CCHCCHCHCC on O-precovered Ru(0001) (7.9 O/nm²), lateral cell area: 1.02 nm² / rev-vdW-DF2 / net Bader charge on the adsorbate: -1.12 e / work function change on adsorption: -0.80 eV / highest harmonic wavenumber of the adsorbate: 3039 cm-1
hexafluoroacetylacetone (enol) adsorbed on bare Ir(111), coverage 0.98 per nm², intact / r2SCAN+rVV10 / net Bader charge on the adsorbate: -0.75 e / work function change on adsorption: 0.03 eV
acetone adsorbed on Si(100)-(2×1), with one OH and one H on each dimer, and every OH on the same side of the row, molecularly adsorbed at 0.85 per nm² / r2SCAN+rVV10 (remark: at best metastable, as a reacted form is lower in r2SCAN+rVV10) / net Bader charge on the adsorbate: 0.05 e / vacuum level shift on adsorption: -0.73 eV
CH3C(CH2)NC(CH3)NC(CH2)CH2 adsorbed on Cu(111) / rev-vdW-DF2 / net Bader charge on the adsorbate: -0.68 e / work function change on adsorption (one adsorbate per 1.41 nm²): -1.08 eV / highest harmonic wavenumber of the adsorbate: 3121 cm-1
RuCp2 adsorbed on amorphous Al2O3 with 7.2 F per nm², molecularly adsorbed at 0.90 per nm² / r2SCAN+rVV10 (remark: one small patch, and a learned potential made the glass; the surface is metastable, as it has a lower form) / net Bader charge on the adsorbate: 0.06 e / vacuum level shift on adsorption: -1.04 eV
P(ads) on Mo(321) / rev-vdW-DF2 / net Bader charge on the adsorbate: -0.80 e / work function change on adsorption (one adsorbate per 1.11 nm²): 0.09 eV / highest harmonic wavenumber of the adsorbate: 292 cm-1
CO on the chlorinated rutile TiO2(110) surface carrying 2.6 terminal and 2.6 bridging Cl atoms per nm², molecularly adsorbed at 0.87 per nm² / r2SCAN+rVV10 / net Bader charge on the adsorbate: 0.01 e / vacuum level shift on adsorption: -0.12 eV
adsorbed CHOH on Si-terminated Mo5Si3(110) / rev-vdW-DF2 / net Bader charge on the adsorbate: -0.88 e / work function change on adsorption (one adsorbate per 1.01 nm²): -0.31 eV / highest harmonic wavenumber of the adsorbate: 3426 cm-1
nitrogen atom adsorbed on the clean (100) facet of TiN, coverage of 0.86 nm⁻² / r2SCAN+rVV10 (remark: a bond of the surface opens) / net Bader charge on the adsorbate: -1.23 e / work function change on adsorption: 0.33 eV / magnitude of the adsorbate's Hirshfeld spin moment: 0.00 μB
CH3OH adsorbed on CO-precovered Rh(111) with 6.0 CO per nm², lateral cell area: 1.01 nm² / rev-vdW-DF2 / net Bader charge on the adsorbate: 0.14 e / work function change on adsorption: -0.68 eV / highest harmonic wavenumber of the adsorbate: 3384 cm-1
cyclo[CCHCHCHCHCH] adsorbed on Si-terminated tetragonal MoSi2(112) precovered with 16.9 Si per nm², lateral cell area: 1.24 nm² / rev-vdW-DF2 (remark: the surface itself rearranges; the layer rearranges into a lower form than its reference; the layer has a lower arrangement that the search missed) / net Bader charge on the adsorbate: -0.69 e / work function change on adsorption: -0.41 eV / highest harmonic wavenumber of the adsorbate: 3097 cm-1
SiH3N(CH3)2 on Ni/Si-terminated NiSi(111) with 2.6 preadsorbed Si atoms per nm², lateral cell area: 1.16 nm² / rev-vdW-DF2 / net Bader charge on the adsorbate: -0.03 e / work function change on adsorption: -1.21 eV / highest harmonic wavenumber of the adsorbate: 3022 cm-1
RuCp2 adsorbed on hydroxylated wurtzite ZnO(10-10), with 3.0 terminal OH, 3.0 bridging OH and 3.0 H2O per nm², molecularly adsorbed at 0.75 per nm² / r2SCAN+rVV10 / net Bader charge on the adsorbate: 0.02 e / vacuum level shift on adsorption: -0.18 eV
SiICH3 adsorbed on Si-terminated TaSi2(10-12) / rev-vdW-DF2 (remark: some starts fell apart, so it may be short-lived) / net Bader charge on the adsorbate: -0.14 e / work function change on adsorption (one adsorbate per 1.53 nm²): -0.43 eV / highest harmonic wavenumber of the adsorbate: 3034 cm-1
CF2 adsorbed on α-cristobalite SiO2(101) with 4.9 single silanols per nm², coverage 0.61 per nm², intact / r2SCAN+rVV10 (remark: at best metastable, as a reacted form is lower in r2SCAN+rVV10) / net Bader charge on the adsorbate: 0.04 e / vacuum level shift on adsorption: -0.23 eV
CN adsorbed on Ru/Si-terminated CsCl-type RuSi(110) / rev-vdW-DF2 / net Bader charge on the adsorbate: -0.61 e / work function change on adsorption (one adsorbate per 0.97 nm²): 0.53 eV / highest harmonic wavenumber of the adsorbate: 1938 cm-1
MgCp2 adsorbed on bare cubic TaN(100), distorted, molecularly adsorbed at 0.65 per nm² / r2SCAN+rVV10 (remark: partly dissociated, with a bond stretched by over 18%; the thin slab distorts; the surface is metastable, as it has a lower form) / net Bader charge on the adsorbate: 0.10 e / work function change on adsorption: -0.14 eV
Co(CH3CH(CH2)NC(CH3)NCH(CH3)CH3)(iPr-amd) adsorbed on Co/Si-terminated CoSi(100), iPr-amd: N,N'-diisopropylacetamidinate / rev-vdW-DF2 / net Bader charge on the adsorbate: -1.64 e / work function change on adsorption (one adsorbate per 1.56 nm²): -1.47 eV / highest harmonic wavenumber of the adsorbate: 3068 cm-1
HCOOH adsorbed on hydroxylated monoclinic ZrO2(-111), with 4.5 bridging OH per nm², coverage 0.75 per nm², intact / r2SCAN+rVV10 (remark: at best metastable, as a reacted form is lower in r2SCAN+rVV10; a bond of the surface opens) / net Bader charge on the adsorbate: -0.18 e / vacuum level shift on adsorption: 0.20 eV
hexafluoroacetylacetone (enol) adsorbed on β-Si3N4(0001) with 6.0 NH2 and 6.0 NH per nm², molecularly adsorbed at 0.67 per nm² / r2SCAN+rVV10 (remark: at best metastable, as a reacted form is lower in r2SCAN+rVV10) / net Bader charge on the adsorbate: -0.48 e / vacuum level shift on adsorption: 1.56 eV
(110)-oriented γ-TiAl with Al(CH3CH(CH2)CH3)3I adsorbed on its Al-terminated surface / rev-vdW-DF2 / net Bader charge on the adsorbate: -0.90 e / work function change on adsorption (one adsorbate per 1.83 nm²): 0.31 eV / highest harmonic wavenumber of the adsorbate: 3006 cm-1
AlHCp adsorbed on Al/Sc-terminated Al3Sc(111) / rev-vdW-DF2 / net Bader charge on the adsorbate: -0.18 e / work function change on adsorption (one adsorbate per 1.16 nm²): -0.52 eV / highest harmonic wavenumber of the adsorbate: 3156 cm-1
Rh(cyclo[CCHCHCHCH]) adsorbed on Al/Rh-terminated RhAl(110) / rev-vdW-DF2 / net Bader charge on the adsorbate: -0.95 e / work function change on adsorption (one adsorbate per 1.01 nm²): -0.73 eV / highest harmonic wavenumber of the adsorbate: 3149 cm-1
Mo/N-terminated β-Mo2N(001) with adsorbed MoO(NH2)(OH) / rev-vdW-DF2 / net Bader charge on the adsorbate: -0.87 e / work function change on adsorption (one adsorbate per 1.08 nm²): -0.14 eV / highest harmonic wavenumber of the adsorbate: 3515 cm-1
adsorbed CH3C(CH)CH2 on Al-terminated Al3Ta(110) / rev-vdW-DF2 / net Bader charge on the adsorbate: -1.55 e / work function change on adsorption (one adsorbate per 1.4 nm²): -0.14 eV / highest harmonic wavenumber of the adsorbate: 3023 cm-1
CoH adsorbed on Al/Co-terminated CoAl(110) / rev-vdW-DF2 / net Bader charge on the adsorbate: -0.64 e / work function change on adsorption (one adsorbate per 0.91 nm²): -0.32 eV / highest harmonic wavenumber of the adsorbate: 1590 cm-1
WOCl4 on the bare (001) surface of TiSi2 in the C54 structure, molecularly adsorbed at 0.64 per nm² / r2SCAN+rVV10 (remark: the thin slab distorts; the surface is metastable, as it has a lower form) / net Bader charge on the adsorbate: -1.91 e / work function change on adsorption: 1.27 eV
otherwise bare In0.5Ga0.5As(110) slab with adsorbed acetic acid, molecularly adsorbed at 0.69 per nm² / r2SCAN+rVV10 (remark: the alloy is an ordered stand-in) / net Bader charge on the adsorbate: -0.04 e / vacuum level shift on adsorption: -0.52 eV
MoCl5 adsorbed on bare Cu2O(111), coverage 0.81 per nm², intact / r2SCAN+rVV10 (remark: partly dissociated, with a bond stretched by over 18%; the gap nearly closes, so it's sensitive to the cell and method; distant slab atoms move, so it may depend on the cell's size; the surface is metastable, as it has a lower form; at best metastable, as a reacted form is lower in r2SCAN+rVV10) / net Bader charge on the adsorbate: -0.72 e / vacuum level shift on adsorption: 0.90 eV / magnitude of the adsorbate's Hirshfeld spin moment: 1.95 μB